First-principles data

formula  space group  case  theory  remark  result  measured
CoReS4  Cmmm  -  PBEsol+DMFT  -  largest screened d-shell local moment in the paramagnetic phase 0.156 μB; maximum short-time (τ = 0) d-shell moment 1.291 μB; quasiparticle mass enhancement 1/Z 1.078  -
ordered Hf0.8Zr0.2Ag  P4/mmm, tetragonal  -  PBEsol  -  frequency of the lowest Γ-point optical mode (negative values denote imaginary frequencies) 36.61 cm-1  -
rock-salt thallium(I) chloride  Fm-3m, cubic  biaxially strained by -1% in the (110) plane  DD-r2SCANH  -  calculated minimum direct band gap 3.558 eV  unstrained TlCl (Pm-3m): smallest direct gap 3.42 eV
ZnIr2Ge  Fm-3m, cubic  -  LDA  -  compression modulus 270 GPa  -
MoRu2Ni  P4/mmm, tetragonal  uniaxially strained by +1.6% along [100]  r²SCAN  -  density of states N(E) averaged over approximately EF ± 0.2 eV 0.621 states/eV per atom; mean Fermi speed 4.852 10⁵ m/s; strain energy Es 3.231 meV atom⁻¹; σ (uniaxial, tension positive) 4.891 GPa  -
Na2ZrTeO6  R-3, rhombohedral  -  PBEsol  doubtful  arithmetic mean of the Voigt and Reuss shear moduli 73.29 GPa; VRH Young's modulus 186.5 GPa; C44 59.99 GPa; Poisson's ratio (Hill) 0.273; vL (polycrystal) 6.874 km/s; aggregate shear-wave velocity VS 3.844 km/s  -
lanthanum zirconate (La2Zr2O7)  Fd-3m, cubic  -  r²SCAN  -  effective mass of electrons 1.09 m₀  -
Cu2ZnSnO4  P-1, triclinic  P-1-type ordering  PBEsol  -  effective mass of electrons 0.49 m₀  -
In2Ga2PSb3  P3m1  -2.4% biaxial strain in the (0001) plane  r2SCAN+rVV10  -  calculated bandgap 0.00 eV  -
CeMnNiGe2  I-4m2, tetragonal  -  r2SCAN+SOC  -  density of states N(E) averaged over approximately EF ± 0.2 eV 1.125 states/eV per atom; largest local spin magnetic moment μ_spin 3.545 μB; maximum absolute local orbital moment 0.300 μB  -
ScMn2Al5  I4/mmm, tetragonal  biaxially strained by +1.6% in the (001) plane  LDA  -  net magnetization 0.00 μB/atom  -
C7H13ClN2O5  P21/c, monoclinic  sheared by +1.2% between the [001] and [010] axes  LDA  doubtful: the cell may not be fully relaxed  calculated minimum direct band gap 4.115 eV  -
Sn2Te3  R-3m, rhombohedral  (0001) plane strained biaxially by +3.6%, remaining dimensions unchanged  LDA  doubtful  strain energy Es 25.05 meV atom⁻¹  -
MnCrIr2  P2/m, monoclinic  -  LDA  -  density of states N(E) averaged over approximately EF ± 0.2 eV 0.815 states/eV per atom  -
PtCuO2  P2/m  -  PBE0  -  calculated minimum direct band gap 2.471 eV  -
Co2AlCu  P4mm, tetragonal  -  PBEsol  -  cell volume per atom 11.4 Å³ per atom  -
La4PtSe3  Cmmm, orthorhombic  uniaxially strained by -0.5% along [010]  v2-sregTM  -  density of states N(E) averaged over approximately EF ± 0.2 eV 0.696 states/eV per atom  -
Lu3NbO7  Pnma, orthorhombic  -  r²SCAN  -  crystal density 8.693 g/cc; average nearest-neighbor distance 2.066 Å; unit-cell edge length a 7.266 Å; b-axis lattice constant 10.34 Å; unit-cell edge length c 7.422 Å; Lu-site bond distance averaged over the first neighbor shell 2.299 Å  -
AgAlGeS4  I-4  -  r²SCAN  without LO-TO splitting  highest phonon wavenumber at q = 0 (without LO–TO splitting) 433 cm-1  -
Fe3Ge  Fm-3m, cubic  -  PBEsol  -  compression modulus 222 GPa  -
potassium hexabromoiridate(IV) (K2IrBr6)  Fm-3m, cubic  -  PET-OMat-S (machine-learned potential)  -  cell volume per atom 32.1 Å³ per atom  -
KTlIn2Cl4  P2/m  -  HSE06  doubtful  effective mass of electrons 0.36 m₀  -
Cs2AuBi  Cmcm, orthorhombic  -  PET-OMat-S (machine-learned potential)  -  cell volume per atom 46.5 Å³ per atom  -
C22H12Se4  P-1, triclinic  -  LDA  -  effective mass of electrons 1.94 m₀  -